Calculations on substitutional N on an O site near the amorphous Al2O3/amorphous InGa3Zn2O8 interface (2.5 Å into the a-InGa3Zn2O8 from interface 1) with TASK (remark: one site in one model; a metastable level in HSE06; the glass itself may hold the carrier; includes a wider rearrangement of the stack; the same calculation in HSE06 missed its lab check) yield a +1/0 trap level above the valence band edge of amorphous InGa3Zn2O8 of 0.72 eV.
Calculations on C on O's site with added H (charge +7; 4.5 Å into the amorphous InGaZnO4 from the interface; nearest its centre are O at 1.2 Å, C at 1.8 Å and H at 1.8 Å) in a stack of amorphous SiO2/amorphous InGaZnO4 heterostructure with PBEsol on HSE06 geometries (remark: atoms' shifts narrowly missed their lab check; one small model of the interface; includes a wider rearrangement of the stack; an unsure alignment; atoms move off their sites) yield an initial-state In 3d binding energy shift due to the defect, for a single atom 2.9 Å from the defect centre of 1.19 eV, an initial-state O 1s binding energy shift due to the defect, for a single atom 3.1 Å from the defect centre of 1.70 eV, an initial-state Ga 2p binding energy shift due to the defect, for a single atom 3.8 Å from the defect centre of -0.05 eV, an initial-state Ga 2p binding energy shift due to the defect, for a single atom 3.9 Å from the defect centre of 0.63 eV, an initial-state O 1s binding energy shift due to the defect, for a single atom 4.0 Å from the defect centre of 0.71 eV and an initial-state Ga 2p binding energy shift due to the defect, for a single atom 4.1 Å from the defect centre of 1.15 eV.
With harmonic transition-state theory on rev-vdW-DF2, we obtain for the reaction Rh(C2H4)2(acac)* → Rh(C2H4)(acac)* + C2H4* on Rh(111) precovered with 7.6 CO per nm² (1.57 nm² cell, acac: acetylacetonate) (remark: this method missed its lab check on clean surfaces' barriers; the barrier may be far too high, as the path may not begin at the reactant's lowest pose; a lower path may have been missed; any barrier to entering the layer is left out; no saddle was found on the path; may be too fast, as any rise to the separated fragments isn't counted) a log10(reaction probability per collision from the gas) at 300 °C, site blocking by the layer ignored of 0.0.
With r²SCAN on HSE06 geometries, we obtain for Ga_Al-Li_Al in wurtzite aluminum nitride in P63mc, No. 186 (charge 0, spin 1, about Cs symmetry, nucleus: N with 2 Al at 1.89 Å, 1 Ga at 1.93 Å and 1 Li at 2.27 Å, 3.46 Å from the atom with the most spin) a ¹⁴N NQCC of 4.40 MHz and an integrated spin magnetization in the atom's Voronoi volume of 0.663 electrons.
With r²SCAN ΔSCF on r²SCAN+rVV10 geometries, we obtain for an N atom (bonded to 2 H and C, and to Si of the surface) of intact adsorbed EtNH2 on clean Si(100)-p(2×2) with buckled dimers (adsorbed at a surface density of 0.85 × 10¹⁴ per cm²) (remark: not checked against measurements) a core-level N 1s binding-energy shift (relative to N bonded to 2 H and C in gaseous EtNH2) of 1.58 eV, an initial-state part of the N 1s shift (relative to N bonded to 2 H and C in gaseous EtNH2) of 4.16 eV and a final-state (screening) part of the N 1s shift (relative to N bonded to 2 H and C in gaseous EtNH2) of -2.58 eV.
Calculations on an O atom (bonded to 4 In; to 3 In without the defect; 3.15 Å from the defect) at an O vacancy (charge +2; the missing O was bonded to 3 In; nearest metals In at 2.3 Å, In at 2.4 Å, In at 2.8 Å, In at 3.6 Å and In at 3.6 Å) in amorphous In-Ga-Zn oxide (In:Ga:Zn = 4:1:1) with HSE06 on r²SCAN geometries (remark: such values missed their lab check; a learned potential made the glass; includes a lasting rearrangement of the glass; the sign means little, as η is near 1) yield a ¹⁷O quadrupolar coupling constant C_Q of 2.98 MHz.
With r2SCAN, we obtain for Sb_Si substitutional defect at the coincidence-site interface of tetragonal-phase MoSi2(110) and N-terminated WC-structured TaN(0001) (1 solute per 0.71 nm², 4:9 surface unit cell match, twist angle 0.1°, TaN strain 2.8% and 2.5%) (remark: not checked against measurements; an idealized interface, with no sites tried inside the TaN; the host has moments that may be an artifact; the fracture surfaces are metastable) an E_seg at the TaN fracture surface vs. a bulk MoSi2 substitutional site (negative = bound) of -2.78 eV.
Calculations on SiH2Cl2(ads) → SiHCl2(ads) + H(ads) on NbSi2(10-12) (Si termination, Cl precoverage 9.1 nm⁻²) (surface cell area 1.53 nm²) with RPBE//rev-vdW-DF2 (remark: the surface itself rearranges; the layer rearranges into a lower form than its reference; an adsorbed state may be short-lived; it may split as it lands; the layer has a lower arrangement that the search missed; counts from the reactant's rearranged layer; the top may be too high, as its layer is in a higher form than the reactant's; the search may have missed a lower arrangement of the layer; may include a further rebuilding of the surface; the barrier may be far too high, as the top wasn't joined to the reactant; no saddle, as the path falls straight to the products; the reactant is unbound in this method, so this means little) yield a ΔE_max of the proposed path vs. adsorbed reactant of 2.26 eV.